Simulation summary

CsErS₂ (R3̄m, rhombohedral) by HSEsol (remark: 4f moments left out) → net magnetic moment μ 0.00 Bohr magnetons per atom
LiMgZr (P4/nmm, tetragonal) by r2SCAN → net magnetic moment μ 0.00 Bohr magnetons per atom
Nb₅Co (Cmmm, orthorhombic) by r2SCAN+rVV10 → net magnetic moment μ 0.14 Bohr magnetons per atom
Ni₄TiGeO₈ (F4̄3m, cubic) by r2SCAN+U → net magnetic moment μ 0.00 Bohr magnetons per atom
YCu₄In (F4̄3m, cubic) by r2SCAN → net magnetic moment μ 0.00 Bohr magnetons per atom
Ba₂HgSe₃ (Pnma, orthorhombic) by r2SCAN+rVV10 → net magnetic moment μ 0.00 Bohr magnetons per atom
ThRhGa (P6̄2m, hexagonal) by r2SCAN → net magnetic moment μ 0.00 Bohr magnetons per atom
Sm₂(CN₂)₃ (C2/m, monoclinic) by HSE06 (remark: 4f moments left out) → net magnetic moment μ 0.00 Bohr magnetons per atom
Mg₄In₅Al (P4/m, tetragonal) by r2SCAN → net magnetic moment μ 0.00 Bohr magnetons per atom
NaGaGe₂O₆ clinopyroxene by r2SCAN → net magnetic moment μ 0.00 Bohr magnetons per atom
Sc₂CuAl₃ (R3̄m, rhombohedral) by PBEsol → net magnetic moment μ 0.00 Bohr magnetons per atom
Pb4HfTi3O12 (I4mm) by HSE06 → net magnetic moment μ 0.00 Bohr magnetons per atom
gadolinium zirconate pyrochlore by HSE06 → net magnetic moment μ 0.00 Bohr magnetons per atom
MoZn3 (Pm-3m) by revTPSS → net magnetic moment μ 0.00 Bohr magnetons per atom
Cd₂Si₂As₃P (C2, monoclinic) by r2SCAN → net magnetic moment μ 0.00 Bohr magnetons per atom
NaGd₄S₅ (I4/m, tetragonal) by r2SCAN → net magnetic moment μ 0.00 Bohr magnetons per atom
RhCuB (Fdd2) by r2SCAN → net magnetic moment μ 0.00 Bohr magnetons per atom
Rb3DyV2O8 (P-3m1) by r2SCAN (remark: 4f moments left out) → net magnetic moment μ 0.00 Bohr magnetons per atom
CaIrSn (Pnma, orthorhombic) by r2SCAN+rVV10 → net magnetic moment μ 0.00 Bohr magnetons per atom
In2TeO6 (P321) by r2SCAN → net magnetic moment μ 0.00 Bohr magnetons per atom
ScHf₂Ga₃ (Imm2, orthorhombic) by r2SCAN → net magnetic moment μ 0.00 Bohr magnetons per atom
Mn₅(AsO₄)₃Cl (P6₃/m, hexagonal) by r2SCAN+U → net magnetic moment μ 0.00 Bohr magnetons per atom
Tl2Cu2ZrS4 (C2/m) by r2SCAN+rVV10 → net magnetic moment μ 0.00 Bohr magnetons per atom
ScIr3B2 (P6/mmm) by PBEsol → net magnetic moment μ 0.00 Bohr magnetons per atom
LiV4OF11 (P1) by r2SCAN+U → net magnetic moment μ 0.47 Bohr magnetons per atom
ScHfSb (I4/mmm, tetragonal) by r2SCAN → net magnetic moment μ 0.00 Bohr magnetons per atom
Ti₃Pd₂ (P4/mmm, tetragonal) by r2SCAN (remark: the magnetic order is undecided) → net magnetic moment μ 0.10 Bohr magnetons per atom
YTa₂N₄ (Pnma, orthorhombic) by r2SCAN → net magnetic moment μ 0.00 Bohr magnetons per atom
Al₂Se₅ (C2/m, monoclinic) by rev-vdW-DF2 → net magnetic moment μ 0.00 Bohr magnetons per atom
CdCoP₂O₇ (C2, monoclinic) by r2SCAN+U → net magnetic moment μ 0.00 Bohr magnetons per atom
NbSn₂ (P6₂22, hexagonal) by r2SCAN → net magnetic moment μ 0.00 Bohr magnetons per atom
HoCu₂Ge₂ (I4/mmm, tetragonal) by r2SCAN+rVV10 (remark: 4f moments left out) → net magnetic moment μ 0.00 Bohr magnetons per atom